First-principles data

* Pd₃Ta₂ (space group I4/mmm), (110) surface plane, film 6.0 angstroms in thickness: DFT (PBEsol) γ_surf 2.4 J m⁻²
* Sn₅Ge₃Si₄ (space group P1), V_Si[0] (next to 1 Si and 3 Sn), 24-atom supercell, elemental reference states: SOGGA (remark: doubtful: it includes the strain energy of another functional's geometry) E_form 1.3 eV
* Au₃RhHf₂ (space group P4mm), Zr_Hf (next to 6 Au and 4 Rh), 1/8 substitution: hybrid DFT (HSE06) density of states within about 0.4 eV of the Fermi energy 0.340 states/eV per atom
* Ga₂Ir (space group P6̄2m): DFT (PBEsol) C33 202.7 GPa, C44 57.30 GPa, Poisson's ratio (Hill) 0.355, speed of sound (longitudinal, polycrystalline) 4.475 km s⁻¹, transverse acoustic velocity v_T in polycrystalline form 2.121 km s⁻¹, Debye temperature from elastic constants 290.1 K